Simulation summary

Compound, Space group, Functional, Remark, net magnetic moment μ [μB/atom]
CaRe6Si4, "P-6m2, hexagonal", DFT-r2SCAN, -, 0.00
Ac2PbSe, I41/amd, r2SCAN+rVV10, -, 0.00
CsClF2, "R-3m, rhombohedral", DFT-r2SCAN, -, 0.00
LiLa2AuO6, "P2_1/c, monoclinic", DFT-r2SCAN, -, 0.00
NH4In4I5, Cmm2, r2SCAN+rVV10, -, 0.00
zirconium nitride, "P-3m1, trigonal", r2SCAN+rVV10, -, 0.00
NaLaPt2O6, "P2_1/m, monoclinic", DFT-r2SCAN, -, 0.00
KLiMgSiS4, Pca21, r2SCAN+rVV10, -, 0.00
CaUF6, "P31m, trigonal", r2SCAN+U, the magnetic order is undecided, 0.25
ScTiO2(BO3), "Cc, monoclinic", DFT-r2SCAN, -, 0.00
sternbergite (AgFe2S3), -, DFT-r2SCAN, -, 0.00
Hf5Zr7N16, Amm2, DFT-HSE06, -, 0.00
LaAuO2, "P2/c, monoclinic", DFT-r2SCAN, -, 0.00
iron(II) oxide, "P4_2/mmc, tetragonal", r2SCAN+U, -, 0.00
BaAl2Si2, I4/mmm, DFT-PBEsol, -, 0.00
Co5Si9P, "R3m, rhombohedral", DFT-r2SCAN, -, 0.00